DFT results

formula & symmetry & system & method & volume [Å³/atom] \\
\hline
Cd5ZnSeS3Te2 & Cm & -3% biaxial strain in the (010) plane & PET-OMAD-S (machine-learned potential) & 26.5 \\
orthorhombic CoMn$_{2}$Ni$_{3}$Sc$_{2}$ & Fmmm, #69 & - & HSE06 & 14.4 \\
Al2NP & Pmc21 & -4.5% uniaxial strain along [010] & PBEsol & 14.4 \\
orthorhombic AgSrTe$_{3}$Y & Cmcm, #63 & - & r2SCAN+SOC & 31.2 \\